Simulation summary

1. Ru2Al3 (I4/mmm), free-standing 0.44 nm thick (110) film, 2 atomic layers: r²SCAN (remark: magnetic here, unlike the bulk, perhaps spuriously; functionals differ widely on its moments) largest local magnetic moment on any atom 0.37 Bohr magnetons, minimum local magnetic moment (negative if antiparallel to the largest) -0.01 Bohr magnetons, signed sum of atomic magnetic moments in the 10-atom cell 1.46 Bohr magnetons
2. Ti (P63/mmc), free-standing 0.51 nm thick (10-10) film, 4 atomic layers, both faces Ti-terminated and cut 0.85 Å above the next layer: r²SCAN (remark: a lower magnetic state may have been missed; magnetic here, unlike the bulk, perhaps spuriously; functionals differ widely on its moments) largest local magnetic moment on any atom 0.96 Bohr magnetons, minimum local magnetic moment (negative if antiparallel to the largest) 0.03 Bohr magnetons, signed sum of atomic magnetic moments in the 4-atom cell 1.98 Bohr magnetons